First-principles data

MoTe2(001) (P21/m)/V2O5(001) (P21/m) by r2SCAN+rVV10 (remark: this method failed a lab check: work of separation) => W_sep 0.43 J m⁻²
LaAlO3(10-14) (R-3c)/Si3N4(10-10) (P31c) interface by r2SCAN+rVV10 with HSE06 band edges => E_v(LaAlO3) - E_v(Si3N4) -1.95 eV, E_c(LaAlO3) - E_c(Si3N4) -2.85 eV
Fm-3m Ni(110) on R3m GeTe(11-20) by r2SCAN+rVV10 (remark: this method failed a lab check: work of separation) => W_sep 2.86 J m⁻²
I4/mmm Na4OI2(001) on P-4m2 AlInAs2(100) [zincblende (110)] by r2SCAN+rVV10 => W_sep 0.19 J m⁻², shortest nearest-neighbour distance across the interface 3.49 angstrom, interface dipole Δ -0.42 eV
In0.3125Ga0.6875Sb/InAs0.875Sb0.125 on GaSb(110) by HSE06 + SOC => E_c(InAs0.875Sb0.125) - E_c(In0.3125Ga0.6875Sb) -0.808 eV, E_v(In0.3125Ga0.6875Sb) - E_v(InAs0.875Sb0.125) 0.548 eV, calculated band gap of In0.3125Ga0.6875Sb 0.406 eV, calculated band gap of InAs0.875Sb0.125 0.147 eV
junction between GaAs and AlP0.125As0.875, coherently strained to (110)-oriented GaAs by HSE06 + SOC => E_c(AlP0.125As0.875) - E_c(GaAs) 0.047 eV, E_v(GaAs) - E_v(AlP0.125As0.875) 0.635 eV, calculated band gap of GaAs 1.304 eV, calculated band gap of AlP0.125As0.875 1.987 eV
PtSn4/GaAs(001) Schottky junction by r2SCAN with HSE06 band edges (remark: this method failed its lab check) => Schottky barrier height for electrons 0.69 eV, Schottky barrier height for holes 0.53 eV
P63/mmc WS2(0001) on P3121 GaAsO4(0001) by r2SCAN+rVV10 with HSE06 band edges => E_v(WS2) - E_v(GaAsO4) 3.25 eV, E_c(WS2) - E_c(GaAsO4) -0.56 eV
Cd0.875Mg0.125S0.75Te0.25/In0.75Ga0.25As on Hg0.3125Mg0.6875Se(110) by HSE06 + SOC => E_v(Cd0.875Mg0.125S0.75Te0.25) - E_v(In0.75Ga0.25As) -0.818 eV, calculated band gap of Cd0.875Mg0.125S0.75Te0.25 1.589 eV, calculated band gap of In0.75Ga0.25As 0.365 eV
Si(111) (Fd-3m)/Ag3PSe4(010) (Pmn21) by r2SCAN+rVV10 => shortest nearest-neighbour distance across the interface 2.28 angstrom
crystalline Cu deposited on amorphous ZrO2, with 2 O/nm² at the interface by DFT (r2SCAN) (remark: a learned potential made the glass; this method failed its lab check) => effective workfunction Φ_eff 4.862 eV
YNi/diamond(001) Schottky junction by DFT (r2SCAN) => interfacial energy σ 2.47 J m⁻²
Ir(001)/Sn-terminated orthorhombic perovskite-structured CaSnO3(010) interface by r2SCAN+rVV10 (remark: this method failed a lab check: a work of adhesion's change between two substrates) => W_sep 2.29 J m⁻², work of adhesion (lesser of the work of separation and twice the metal surface energy) 2.29 J m⁻², contact angle 111 °
Ba3As14(001) (P21/c)/Ba2ZnAs2(010) (Ibam) interface by r2SCAN+rVV10 with HSE06 band edges => E_v(Ba3As14) - E_v(Ba2ZnAs2) -0.58 eV, E_c(Ba3As14) - E_c(Ba2ZnAs2) 0.07 eV
BaTiO3(11-20) (R3m)/Mg2Ge(111) (Fm-3m) by r2SCAN+rVV10 => W_sep 0.99 J m⁻², shortest nearest-neighbour distance across the interface 1.93 angstrom, interface dipole Δ 0.32 eV
InSe(0001) (R3m)/Si(111) (Fd-3m) interface by r2SCAN+rVV10 with HSE06 band edges => E_v(InSe) - E_v(Si) 0.88 eV, E_c(InSe) - E_c(Si) 0.89 eV
junction between Bi0.5La0.5AlO3 and KSbO3, coherently strained to (001)-oriented NdGaO3 by a dielectric-dependent hybrid + SOC (remark: this method failed a lab check: barrier for electrons) => E_c(KSbO3) - E_c(Bi0.5La0.5AlO3) -3.512 eV
TiAl(110) (P4/mmm)/VB(010) (Cmcm) by r2SCAN+rVV10 => W_sep 4.57 J m⁻², shortest nearest-neighbour distance across the interface 2.34 angstrom, work function of TiAl minus that of VB 0.23 eV
F-43m BAs(110) on Fm-3m CaF2(111) by r2SCAN+rVV10 => W_sep 0.63 J m⁻², shortest nearest-neighbour distance across the interface 1.47 angstrom, interface dipole Δ 1.92 eV
Co2B(101) (I4/mcm)/Nb(100) (Im-3m) by r2SCAN+rVV10 => W_sep 5.10 J m⁻², shortest nearest-neighbour distance across the interface 2.22 angstrom, work function of Co2B minus that of Nb 0.84 eV
P6222 NbSi2(0001) on F-43m CdSe(110) by r2SCAN+rVV10 (remark: this method failed a lab check: work of separation) => W_sep 1.12 J m⁻²
monolayer α-In2Se3 (octahedral In down) on Ni(111) by r2SCAN+rVV10 (remark: the sheet didn't stay whole) => unrelaxed interfacial cleavage energy 1.968 J m⁻², monolayer–substrate separation 1.995 angstrom, WF of the contact 4.991 eV, vacuum level (VL) shift due to the added sheet -0.883 eV
Ag(001)/rhombohedral oxyfluoride-structured YOF(0001) interface by r2SCAN+rVV10 => equilibrium interfacial distance d_0 2.59 angstrom
Nb4AlC3(0001) (P63/mmc) deposited on SrN6(011) (Fddd) by r2SCAN+rVV10 with HSE06 band edges (remark: this method failed a lab check: a barrier's change between two metals on one substrate) => Schottky barrier height for electrons 1.78 eV, Schottky barrier height for holes 3.13 eV
junction between β-Ga2O3 and β-AlGaO3, coherently strained to (−201)-oriented β-Ga2O3 by a dielectric-dependent hybrid + SOC (remark: this method failed a lab check: barrier for holes) => E_v(β-Ga2O3) - E_v(β-AlGaO3) 0.154 eV
I4/mmm TiH2(101) on I4/mmm Ca4Bi2O(001) by r2SCAN+rVV10 with HSE06 band edges (remark: this method failed a lab check: a barrier's change between two metals on one substrate) => Schottky barrier height for electrons 0.54 eV, Schottky barrier height for holes 0.38 eV
Al in place of Ge or Si at the interface of C49-TiSi2(010) on Si0.5Ge0.5(001), 0.81×10¹⁴ per cm² by DFT (r2SCAN) (remark: a nearly equal site gives another shift; an idealized interface; this method failed its lab check) => segregation energy E_seg from the Si0.5Ge0.5 interior -0.82 eV, segregation energy from bulk C49-TiSi2 -0.26 eV
GaSb(110) (F-43m)/ZnSnSb2(110) (I-42d) interface by r2SCAN+rVV10 with dielectric-dependent hybrid r2SCAN band edges (remark: not checked against measurements) => E_v(GaSb) - E_v(ZnSnSb2) -0.07 eV, E_c(GaSb) - E_c(ZnSnSb2) 0.18 eV
Immm Rb2PtS2(001) on Pnna GeAsSe(001) by r2SCAN+rVV10 => W_sep 0.38 J m⁻², shortest nearest-neighbour distance across the interface 3.48 angstrom, interface dipole Δ -2.34 eV
Ni3Se2(11-20) (R32)/Mg2PN3(100) (Cmc21) by r2SCAN+rVV10 => shortest nearest-neighbour distance across the interface 1.92 angstrom, interface dipole Δ 2.17 eV
ZrMo2(111) (Fd-3m)/Zr2N2S(0001) (P63/mmc) by r2SCAN+rVV10 => shortest nearest-neighbour distance across the interface 1.97 angstrom, interface dipole Δ 0.49 eV
Ir(110) (Fm-3m) deposited on PbTi3O7(100) (P21/m) by r2SCAN+rVV10 with HSE06 band edges (remark: this method failed a lab check: a barrier's change between two metals on one substrate) => Schottky barrier height for electrons 1.00 eV, Schottky barrier height for holes 2.29 eV